According to PBEsol, the neutral Na vacancy in trigonal NaCrSe2 (P-3m1) (36-atom supercell, referenced to the pure elements) has an energy of formation of 1.9 eV.
According to r2SCAN, substitutional Fe on the Ru site in tetragonal YRu2Ga2C (P4/mmm) (substituted fraction x = 1/8) has an a-axis lattice constant of 4.048 Å, a c of 5.503 Å, an average nearest-neighbor distance at the 2-coordinate dopant site of 1.944 Å and a change in average atomic volume of -1.318 %.
According to PBEsol, Ta substituting for Ti (next to 6 V) in Ti5V7 (P-3m1) (1 in 15) has an electronic density of states near the Fermi level (within about 0.4 eV) of 1.768 states/eV per atom.
At the HSEsol level, substitutional Fe on the Ni site in hexagonal CaNi2Zn3 (P6/mmm) (substituted fraction x = 1/12) shows a spin polarization P close to the Fermi level of 0.09 %, a total spin magnetic moment of the cell of 2.33 μ_B and a highest spin magnetic moment among all atomic sites of 2.964 μ_B.
At the r2SCAN+SOC level, substitutional S on the As site in tetragonal In4NPAs2 (P-42m) (substituted fraction x = 1/8) shows a substitution energy E_sub of -0.9 eV.
At the r2SCAN+rVV10 level, a 2D sheet of CoAlCl6 shows a theoretical largest gap near EF of 2.069 eV and a theoretical highest occupied to lowest unoccupied eigenvalue gap of 2.069 eV.
According to r2SCAN, monoclinic TiMoTaC3 (C2/m) has an a-axis lattice constant of 5.371 Å, a b of 9.320 Å, a c of 5.366 Å, a calculated density of 9.465 g/cc, a mean nearest-neighbor separation of 2.178 Å and a conventional unit-cell parameter β of 109.5 degrees.
According to PBEsol, hexagonal RbSe (P-62m) has a ΔEf of -0.9 eV/atom.
According to PET-OMat-S (machine-learned potential), a neutral Ir-on-W antisite in tetragonal W2IrCo (P4/mmm) (32-atom supercell, referenced to the pure elements) has an energy of formation of -0.1 eV.
According to vdW-DF-cx, tetragonal SrGeN2 (I-42d) (remark: doubtful: it includes the strain energy of another functional's geometry) has a ΔEf of -0.9 eV/atom.
According to HSE06, K2MgZrSe4 (P2/m) has a theoretical energy band gap of 1.6 eV.
According to HSE06, the (010) surface plane of monoclinic Si3Ge2Sn (Cm) (8.0 Å thick hydrogen-passivated film) has an E_vac − E_VBM of 4.9 eV.
At the SCAN+rVV10 level, the (100) surface plane of tetragonal HfTaSi (P4/nmm) (9.5 Å thin film) shows an E_surf of 2.8 J/m².
At the r2SCAN level, tetragonal SrPdAl3 (I4mm) shows an a-axis lattice constant of 4.354 Å, a c of 11.02 Å, a calculated density of 4.371 g/cc, a mean nearest-neighbor separation of 2.691 Å and a smallest interatomic separation of 2.541 Å.
At the HSE06 level, the (101) surface plane of tetragonal NiBi4 (P4/nbm) (9.0 Å thin film) shows a theoretical energy band gap of 0.0 eV.
At the rVV10 level, a 2D sheet of rhombohedral LuOBr (R-3m) (2L) shows an E_vac − E_CBM of 3.5 eV.
According to PBEsol, tetragonal VNiGa2 (P4/mmm) has a volume of 13 Å^3/atom.
According to SG4, a neutral Au self-interstitial in trigonal Mg3Y3PdAuCu (P3) (27-atom supercell) has an electronic density of states near the Fermi level (within about 0.4 eV) of 0.710 states/eV per atom.
At the r2SCAN level, PdNiSn4 (P4/mmm) shows a ΔEf of -0.2 eV/atom.
According to r2SCAN, the (100) surface plane of tetragonal Sr2Pd2Ag (P4/mbm) (11.1 Å thin film) has a mean nearest-neighbor separation of 2.850 Å, a separation of the film's two opposite outermost atomic planes of 10.38 Å and a smallest interatomic separation of 2.672 Å.
According to r2SCAN, N substituting for B (site 2 of 2) in beta-MoB2 (R-3m) (1 in 16) has a substitution energy E_sub of 4.3 eV.
At the HSE06 level, the (0001) surface plane of rhombohedral Ta3W (R-3m) (4.7 Å thin film) (remark: doubtful: it includes the strain energy of another functional's geometry) shows an E_surf of 3.2 J/m².
At the TM level, monoclinic Zr2TaS6 (C2/m) (remark: doubtful: it includes the strain energy of another functional's geometry) shows a ΔEf of -1.5 eV/atom.
At the LDA level, a neutral N vacancy (site 4 of 6) in Ti2N2O (P1) (30-atom cell, from the pure elements) (remark: doubtful: it includes the strain energy of another functional's geometry) shows an energy of formation of 1.8 eV.